Task: estimate the WC result for Y2ScAlO6 (P-6m2).
Answer: mean electron effective mass 0.88 electron masses